Calculated properties

IrLu₂SiTe (space group P6₃/mmc); r²SCAN; energy of formation: -1.24 eV per atom
PrHg₂ intermetallic (space group P6/mmm); r²SCAN; energy of formation: -0.55 eV per atom
silver tetraiodomercurate (Ag₂HgI₄) (space group I-4); r2SCAN+D4; energy of formation: -0.31 eV per atom
lithium yttrium iodide (LiYI₄) (space group P2/m); r2SCAN+rVV10; energy of formation: -1.53 eV per atom
TaNbO4 (space group Cmmm); r2SCAN+rVV10; energy of formation: -2.83 eV per atom
lutetium aluminum tin oxide (LuAlSnO₅) (space group Pbam); r²SCAN; energy of formation: -2.86 eV per atom
barium hafnium phosphide (BaHf₃P₄) (space group R-3m); r²SCAN; energy of formation: -1.35 eV per atom
CsHfIO₆ (space group P2/c); r2SCAN+rVV10; energy of formation: -1.86 eV per atom
ScTaN2 (space group I41/amd); r²SCAN; energy of formation: -1.70 eV per atom
Ac3Hf2N6 (space group I4/mmm); r²SCAN; energy of formation: -1.56 eV per atom
praseodymium rhodium arsenide (PrRhAs) (space group I4₁md); r²SCAN; energy of formation: -1.23 eV per atom
6R-TaS2 (space group R3m); optB86b-vdW; energy of formation: -1.13 eV per atom [experimental value: TaS2 (phase not stated): formation enthalpy -84.6 kcal/mol, or -1.22 eV/atom (298 K)]
CaB2O2S2 (space group R-3); r²SCAN; energy of formation: -2.00 eV per atom
FLuO₃Se (space group P2₁/c); r2SCAN+rVV10; energy of formation: -2.60 eV per atom
antiferroelectric sodium cyanide (space group Pmmn); r²SCAN; energy of formation: -0.29 eV per atom [experimental value: NaCN (III): formation enthalpy -21.46 kcal/mol]
B₄C₄LaTh (space group P4/m); r²SCAN; energy of formation: -0.49 eV per atom
V4MoO13 (space group Pm); r²SCAN; energy of formation: -2.37 eV per atom
BLiO₃Zn (space group P-1); r2SCAN+rVV10; energy of formation: -2.28 eV per atom
VRuOsGa intermetallic (space group F-43m); r²SCAN; energy of formation: -0.44 eV per atom
Br₄ClInSn₂ (space group I4/mcm); r²SCAN; energy of formation: -0.88 eV per atom
Zn2PCl (space group Pna21); r²SCAN; energy of formation: -0.68 eV per atom
sodium copper sulfide (NaCuS) (space group Cmcm); r2SCAN+rVV10; energy of formation: -0.71 eV per atom
AsBaIr₂P (space group P3₁); r²SCAN; energy of formation: -0.85 eV per atom
calcium titanium boride (CaTiB₄) (space group P6/mmm); GGA-PBE; energy of formation: -0.60 eV per atom
Li7Cu2Au2Si4 (space group P-42m); r²SCAN; energy of formation: -0.35 eV per atom
IBr (space group Cmcm); r²SCAN; energy of formation: -0.08 eV per atom [experimental value: IBr (Cmc21): formation enthalpy -10.5 kJ/mol (298 K)]
CuHgSI (space group Pna21); r²SCAN; energy of formation: -0.29 eV per atom
thallium bismuth selenide (TlBiSe₂) (space group R3m); r2SCAN+rVV10; energy of formation: -0.49 eV per atom
lithium silicide (Li₇Si₂) (space group P-3m1); r²SCAN; energy of formation: -0.24 eV per atom
Br₂CaHgO (space group P2₁/m); r2SCAN+rVV10; energy of formation: -1.65 eV per atom
cesium sodium lead fluoride (CsNaPbF₆) (space group F-43m); r²SCAN; energy of formation: -2.59 eV per atom
LuNbO4 (space group P2/c); r²SCAN; energy of formation: -3.42 eV per atom